Calculated properties

r2SCAN meta-GGA predicts that GaHf (Pnma) has a crystallographic density Dx of 11.17 g/cm³, an energy of cohesion of 5.20 eV atom⁻¹ and an electronic DOS g(EF) of 0.441 per eV per atom.
r2SCAN meta-GGA predicts that L21 AlFeCo2 has a cell volume per atom of 11 A^3/atom.
r2SCAN meta-GGA predicts that Sn3Hf5(11-20) (P6_3/mcm) has a surface energy γ of 1.6 J/m^2.
r2SCAN meta-GGA predicts that ZrAg2O3 (C2/m) has a net spin moment of 0.0 Bohr magnetons per atom.
HSE06+D3 gives MoTe2 (P63/mmc) a theoretical bandgap of 1.1 eV. Experiment gives MoTe2 (P63/mmc) a band gap of 1.0 eV (indirect, bulk).
r2SCAN meta-GGA gives Ta2Ti5Si2N10 (P-3m1) (rich: Si) a γ (most stable face and termination, Si-rich limit) of 0.06 J/m^2 and a work function Φ for the most stable facet and termination at the Si-rich limit of 5.22 eV.
BEEF-vdW predicts that SnAl2BeN4 (Pmn2_1) (compare: mixture) has a formation energy calculated with the BEEF-vdW functional of -0.814 eV atom⁻¹, a BEEF-vdW ensemble spread in E_form of 0.255 eV atom⁻¹, a spread in the energy relative to the mixture of competing phases of 45 meV/atom and an ensemble fraction with E < E(competing-phase mixture) of 1 %.
the study of a defect (r2SCAN+rVV10, against HSE06's band edges) gives a H interstitial defect in In5CuTe8 (P-42m) an energy of formation of the defect with the Fermi energy at the gap centre, in the growth limit that favours it of 1.31 eV.
HSE06 hybrid DFT gives ReCu2Cl6 (Pnn2) a theoretical minimum vertical gap between the valence and conduction bands of 2.39 eV and a bandgap calculated with spin–orbit coupling (SOC) of 2.28 eV.
r2SCAN meta-GGA gives ZrHfCN(110) (P4/mmm) a surface energy γ of 1.7 J/m^2.
r2SCAN+U gives MoV7Ni8Sr2Ba2O32 (P1) an enthalpy of formation of -2.2 eV atom⁻¹.
r2SCAN+U predicts that W2MnKO8 (P-1) has a crystallographic density Dx of 6.29 g/cm³ and a decomposition energy (negative if stable) of 25 meV/atom.